## rhombohedral bismuth telluride, Sc(Bi) center
r²SCAN+rVV10 with HSE06 band edges results
remark: this method missed its lab check
only stable charge state: 0.00 e

## ordered inverse spinel zinc orthostannate (No. 91), Ce(Sn) center
r²SCAN with HSE06 band edges results
remark: not checked against measurements
only stable charge state: 0.00 e

## ordered AlSb0.5As0.5 (No. 115), In(Al) center, atomically ordered alloy
hybrid DFT (HSE06) results
only stable charge state: 0.00 e

## ordered Mg0.75Cd0.25Te (No. 215), Se(Te) center, atomically ordered alloy
DD-RSH-CAM results
only stable charge state: 0.00 e

## GeSi3 (P-4m2), W on Ge's site, an ordered alloy
DD-RSH-CAM results
remark: this method missed its lab check
only stable charge state: 0.00 e

## α-gallium oxide, Er(Ga) center
r²SCAN with HSE06 band edges results
only stable charge state: 0.00 e

## hexagonal cadmium selenide, Sr(Cd) center
hybrid DFT (HSE06) results
remark: a further charge may be stable
only stable charge state: 0.00 e

## aluminum antimonide (AlSb), Pd(i) center
DD-RSH-CAM results
remark: a lower state may be missing; a further charge may be stable; this method missed its lab check
only stable charge state: 0.00 e